Within HSE06 hybrid DFT, a neutral Y monovacancy (V_Y) in Au6TiY (Pmm2, No. 25) (32-atom supercell, elemental reference states) (remark: doubtful: it includes the strain energy of another functional's geometry) is found to have a defect formation enthalpy ΔH_f of 4.1 eV.